Calculated properties

Calculations on an O atom (bonded to 1 In, 1 Ga and 2 Zn at 1.86 to 2.18 Å) in a-InGaZnO4 (defect-free, quenched sample 3) with HSE06 on r2SCAN geometries (remark: such values missed their lab check; a learned potential made the glass) yield a ¹⁷O QCC (C_Q) of -2.16 MHz.
With transition-state theory on PBE0-D3(BJ) on r2SCAN+rVV10 geometries, we obtain for one Ar atom in standard-density a-SiO2 network prepared by the bond-switch technique (remark: the same calculation in r2SCAN+rVV10 missed its lab check on average over such films; the glass is a bond-switching model; uncertain by an order of magnitude or more; this model of silica is too open, and so too permeable) a log₁₀[P/(mol m⁻¹ s⁻¹ Pa⁻¹)] for the dilute gas at 25 °C, 5-cell median of -32.1, a log₁₀[P/(mol m⁻¹ s⁻¹ Pa⁻¹)] for the dilute gas at 200 °C, 5-cell median of -25.5, a log₁₀[P/(mol m⁻¹ s⁻¹ Pa⁻¹)] for the dilute gas at 400 °C, 5-cell median of -22.1 and a log₁₀[P/(mol m⁻¹ s⁻¹ Pa⁻¹)] for the dilute gas at 900 °C, 5-cell median of -18.7.